Q: What does r2SCAN+rVV10 give for SrIr2As2 (No. 139)?
A: The shear modulus is 33 GPa and the Young's modulus is 88 GPa.

Q: What does r2SCAN give for Lu5Se6S2 (No. 212)?
A: The shear modulus is 24 GPa and the Young's modulus is 61 GPa.

Task: estimate the r2SCAN result for RbGaH3 (No. 189).
Answer: shear modulus 7 GPa and Young's modulus 18 GPa

Task: estimate the r2SCAN result for CaPd3O4 (No. 223).
Answer: shear modulus 61 GPa and Young's modulus 164 GPa

Task: estimate the r2SCAN result for MgSi2O5 (No. 13).
Answer: shear modulus 58 GPa and Young's modulus 142 GPa

Task: estimate the r2SCAN+U result for MgMnO3 (R-3).
Answer: shear modulus 103 GPa and Young's modulus 260 GPa

Task: estimate the r2SCAN result for Ta14AuS2 (No. 148).
Answer: shear modulus 96 GPa and Young's modulus 251 GPa

Q: What does r2SCAN give for W3Ni4Pt2 (No. 11)?
A: The shear modulus is 103 GPa and the Young's modulus is 277 GPa.

Task: estimate the r2SCAN result for Zr35N36 (No. 187).
Answer: shear modulus 163 GPa and Young's modulus 402 GPa

Task: estimate the r2SCAN+U+rVV10 result for Cu2NiO4 (No. 15).
Answer: shear modulus 66 GPa and Young's modulus 174 GPa

Task: estimate the r2SCAN result for Ti2TcNi2Ga (No. 164).
Answer: shear modulus 65 GPa and Young's modulus 175 GPa

Task: estimate the r2SCAN result for Zr6RuSn2 (No. 189).
Answer: shear modulus 50 GPa and Young's modulus 131 GPa

Task: estimate the r2SCAN result for Li2SrSiSe4 (No. 121).
Answer: shear modulus 22 GPa and Young's modulus 55 GPa

Task: estimate the r2SCAN result for ZnAlPS (No. 29).
Answer: shear modulus 42 GPa and Young's modulus 108 GPa

Task: estimate the r2SCAN result for TiP-type zirconium monoarsenide.
Answer: shear modulus 71 GPa and Young's modulus 180 GPa

Task: estimate the r2SCAN result for HfWC2 (No. 194).
Answer: shear modulus 224 GPa and Young's modulus 547 GPa

Task: estimate the r2SCAN result for NdTm3S6 (No. 11).
Answer: shear modulus 39 GPa and Young's modulus 102 GPa

Q: What does r2SCAN give for Ba3SrAl8 (No. 25)?
A: The shear modulus is 34 GPa and the Young's modulus is 79 GPa.

Task: estimate the r2SCAN result for Hf2Ge2SbTe (No. 99).
Answer: shear modulus 62 GPa and Young's modulus 155 GPa

Q: What does r2SCAN give for TiTaAuB (Cmcm)?
A: The shear modulus is 123 GPa and the Young's modulus is 309 GPa.

Q: What does r2SCAN give for Al3O3(PO4) (No. 160)?
A: The shear modulus is 95.8 GPa and the Young's modulus is 246 GPa.

Task: estimate the r2SCAN result for Ba2Ca(BO3)2 (No. 12).
Answer: shear modulus 37.8 GPa and Young's modulus 99 GPa

Q: What does r2SCAN give for Sr3MoO6 (No. 14)?
A: The shear modulus is 52 GPa and the Young's modulus is 136 GPa.

Q: What does r2SCAN give for NaPdIn2Pb2 (No. 63)?
A: The shear modulus is 17 GPa and the Young's modulus is 45 GPa.